Calculated properties

1. tetragonal ordered Sn0.1Si0.4Ge0.5 in I-4m2, neutral fluorine interstitial, 30-atom host supercell, chemical potentials taken from the elemental phases: DFT-PBE E_f -1.8 eV
2. rhombohedral GeScSbSe4 in R3m: PBE+D3(BJ) volume per atom 24 Å³/atom
3. tetragonal Na3NO3 in I4cm, fluorine atom occupying an oxygen lattice site (2-fold site), 8.33% F doping: r2SCAN+D3(BJ) theoretical largest energy gap near the Fermi level 0.826 eV, theoretical energy gap between occupied and unoccupied states 0.826 eV
4. wurtzite AlAs, (11-20) slab, 10.0 Å thick: PBE+D3(BJ)-ATM VBM depth below vacuum 5.4 eV [experiment: AlAs (F-43m): ionisation energy = 6 eV]